Computed values

With MACE-MPA-0 (machine-learned potential), we obtain for C4 Si1 Ta2 Ti1 (P3m1) (ε_biax = -2% in the (10-10) plane) an E_strained − E_unstrained of 8.178 meV atom⁻¹ and an average in-plane stress (tensile positive) of -5.120 GPa.
With r2SCAN+D3(BJ), we obtain for Br4 C6 O6 Ru2 (C2/m) (+3.6% [100]/[010] shear strain) an E_strained − E_unstrained of 0.387 meV atom⁻¹ and a τ of 0.179 GPa.
Calculations on coesite (silicon dioxide) (biaxially strained by +1.6% in the (010) plane, cell otherwise fixed) with PET-MAD-S 1.6 (machine-learned potential) yield an E_strained − E_unstrained of 4.677 meV atom⁻¹ and an average in-plane stress (tensile positive) of 4.082 GPa.
With r2SCAN+D3(BJ), we obtain for Hf3 Pt1 Se8 (P-3m1) (ε_biax = -1.5% in the (0001) plane) an E_strained − E_unstrained of 5.703 meV atom⁻¹ and an average in-plane stress (tensile positive) of -2.503 GPa.
With BEEF-vdW, we obtain for BaNiO3 (barium nickel trioxide) (P63mc) (ε_biax = +2.25% in the (0001) plane) an E_strained − E_unstrained of 6.881 meV atom⁻¹ and an average in-plane stress (tensile positive) of 3.685 GPa.
With PET-OMAD-S (machine-learned potential), we obtain for Cd4 Mg3 S2 Te6 Zn1 (Cm) (+1.5% [010]/[100] shear strain) an E_strained − E_unstrained of 0.268 meV atom⁻¹ and a τ of 0.186 GPa.
Calculations on pyrite-type iridium dioxide (ε_biax = +3% in the (001) plane) with PET-OMat-S (machine-learned potential) yield an E_strained − E_unstrained of 24.80 meV atom⁻¹ and an average in-plane stress (tensile positive) of 13.14 GPa.
Calculations on Ag2Zn5Al (Pbam) (+3% biaxial strain in the (010) plane, other dimensions held) with r²SCAN (remark: doubtful) yield an E_strained − E_unstrained of 14.65 meV atom⁻¹.
Calculations on O6 Te1 W1 (Cmmm) (ε_biax = -0.8% in the (100) plane) with r²SCAN yield an E_strained − E_unstrained of 3.246 meV atom⁻¹ and an average in-plane stress (tensile positive) of -4.114 GPa.
Calculations on Sc3VRu4 (R-3m) (-1.5% biaxial strain in the (0001) plane) with PET-OMat-S (machine-learned potential) yield an E_strained − E_unstrained of 4.761 meV atom⁻¹ and an average in-plane stress (tensile positive) of -3.274 GPa.
Calculations on 3R graphite (carbon) (+1% axial strain in the [0001] direction) with rev-vdW-DF2 yield an E_strained − E_unstrained of 0.054 meV atom⁻¹ and a uniaxial stress (tension positive) of 0.373 GPa.
With r²SCAN, we obtain for w-indium(III) nitride (+4.5% [11-20]/[1-100] shear strain) an E_strained − E_unstrained of 5.547 meV atom⁻¹ and a τ of 2.527 GPa.
With PBEsol, we obtain for Au2 Ge1 O4 Sr1 (I222) (under uniaxial strain of -3% in the [010] direction, other dimensions fixed) an E_strained − E_unstrained of 6.034 meV atom⁻¹ and a uniaxial stress (tension positive) of -3.744 GPa.
With PET-OMat-S (machine-learned potential), we obtain for Al2 Co3 Ga1 In1 (C2/m) (ε_biax = -3% in the (001) plane) an E_strained − E_unstrained of 24.17 meV atom⁻¹ and an average in-plane stress (tensile positive) of -9.788 GPa.
With PBEsol, we obtain for Hg4 Se2 Te3 Zn1 (R3m) (+3% [0001]/[1-100] shear strain) an E_strained − E_unstrained of 1.171 meV atom⁻¹ and a τ of 0.404 GPa.
With LDA, we obtain for 2H-molybdenum(IV) telluride (P63/mmc) (+3% [11-20]/[0001] shear strain) an E_strained − E_unstrained of 1.857 meV atom⁻¹ and a τ of 0.806 GPa.
Calculations on Bi4 Se7 Si1 (P-3m1) (ε_biax = -1.5% in the (0001) plane) with r2SCAN+rVV10 yield an E_strained − E_unstrained of 3.721 meV atom⁻¹ and an average in-plane stress (tensile positive) of -1.455 GPa.
With MS0, we obtain for Au1 Bi1 Pb1 (P3m1) (ε_biax = +2% in the (0001) plane) (remark: doubtful) an E_strained − E_unstrained of 3.130 meV atom⁻¹.
Calculations on Mg3 S5 Se1 Zn3 (P1) (+1.2% axial strain in the [100] direction) with PET-OMAD-S (machine-learned potential) yield an E_strained − E_unstrained of 0.562 meV atom⁻¹ and a uniaxial stress (tension positive) of 0.723 GPa.
Calculations on C1 Fe2 Sn1 W1 (P4/mmm) (ε_biax = -2% in the (001) plane) with PET-OMat-S (machine-learned potential) yield an E_strained − E_unstrained of 11.49 meV atom⁻¹ and an average in-plane stress (tensile positive) of -7.023 GPa.
Calculations on Ge4 Se1 Te3 (Cm) (ε_biax = -1.2% in the (001) plane) with r²SCAN yield an E_strained − E_unstrained of 1.513 meV atom⁻¹ and an average in-plane stress (tensile positive) of -0.678 GPa.
With MACE-MPA-0 (machine-learned potential), we obtain for La2Pt4InSi3 (P-4m2) (+1% biaxial strain in the (001) plane) an E_strained − E_unstrained of 1.268 meV atom⁻¹ and an average in-plane stress (tensile positive) of 1.034 GPa.
Calculations on Te4 Ti1 Zr1 (P2/m) (ε_biax = +2.4% in the (100) plane) with r2SCAN+D3(BJ) yield an E_strained − E_unstrained of 9.557 meV atom⁻¹ and an average in-plane stress (tensile positive) of 2.147 GPa.
With r²SCAN, we obtain for GeSb2Te4 (GST-124) (R-3m) (ε_biax = +4.5% in the (0001) plane) (remark: doubtful) an E_strained − E_unstrained of 18.66 meV atom⁻¹.
Calculations on S8 Sn3 Ti1 (P3m1) (-1% axial strain in the [1-100] direction) with rev-vdW-DF2 yield an E_strained − E_unstrained of 0.805 meV atom⁻¹ and a uniaxial stress (tension positive) of -1.196 GPa.
Calculations on Fe1 P1 Se1 (P21/c) (+0.75% axial strain in the [001] direction) with PBEsol yield an E_strained − E_unstrained of 0.798 meV atom⁻¹ and a uniaxial stress (tension positive) of 2.559 GPa.
With PBEsol, we obtain for MgAg2SnSe4 (I-42m) (-0.75% biaxial strain in the (110) plane) an E_strained − E_unstrained of 0.692 meV atom⁻¹ and an average in-plane stress (tensile positive) of -0.511 GPa.
With MACE-MPA-0 (machine-learned potential), we obtain for Ga4 Zr3 (Immm) (ε_biax = -0.5% in the (001) plane) an E_strained − E_unstrained of 0.689 meV atom⁻¹ and an average in-plane stress (tensile positive) of -1.183 GPa.
With PET-MAD-S 1.6 (machine-learned potential), we obtain for Cs2 Ge1 I6 Sn1 (R3m) (+1% axial strain in the [11-20] direction) (remark: doubtful: the cells may differ in a second way, such as a distortion that only some of them made, so their differences needn't come from the stated change) an E_strained − E_unstrained of -2.629 meV atom⁻¹ and a uniaxial stress (tension positive) of 0.226 GPa.
Calculations on Mg2In4AlZnSn4 (I222) (-1% biaxial strain in the (010) plane) with PET-MAD-S 1.6 (machine-learned potential) yield an E_strained − E_unstrained of 0.727 meV atom⁻¹ and an average in-plane stress (tensile positive) of -0.482 GPa.
Calculations on Be1 Mg1 S6 Zn4 (Cm) (+1% axial strain in the [100] direction) with PET-OMat-S (machine-learned potential) yield an E_strained − E_unstrained of 0.527 meV atom⁻¹ and a uniaxial stress (tension positive) of 0.859 GPa.
Calculations on Al5 Sb3 Te3 (Pmm2) (ε_biax = +1.5% in the (001) plane) with r²SCAN yield an E_strained − E_unstrained of 3.036 meV atom⁻¹ and an average in-plane stress (tensile positive) of 1.021 GPa.